Formula  Space group  System  Theory  Result
Zn<sub>3</sub>Ga<sub>5</sub>  R-3m, #166  -  BEEF-vdW  mean density of states in a window of roughly ±0.4 eV centred on E<sub>F</sub> 0.377 states/eV per atom
antiperovskite MgCo<sub>3</sub>C  -  In<sub>Mg</sub> defect, 25% In-doped  DFT (LDA)  mean density of states in a window of roughly ±0.4 eV centred on E<sub>F</sub> 0.921 states/eV per atom; spin polarization near the Fermi level -14.95 %; net magnetic moment of the simulation cell (spin only) 2.181 μB; highest spin magnetic moment among all atomic sites 0.197 μB
W<sub>2</sub>Fe<sub>3</sub>P  P6<sub>3</sub>/mmc, #194  neutral Fe<sub>P</sub> defect, supercell size: 36 atoms  DFT-PBEsol  mean density of states in a window of roughly ±0.4 eV centred on E<sub>F</sub> 1.222 states/eV per atom; spin polarization near the Fermi level -19.89 %; net magnetic moment of the simulation cell (spin only) 13.14 μB; highest spin magnetic moment among all atomic sites 0.788 μB
NaLaFeWO6  P21  Zr substituting for La, 1 in 4  optB88-vdW  mean density of states in a window of roughly ±0.4 eV centred on E<sub>F</sub> 0.294 states/eV per atom; spin polarization near the Fermi level -99.63 %; net magnetic moment of the simulation cell (spin only) 15 μB; highest spin magnetic moment among all atomic sites 3.518 μB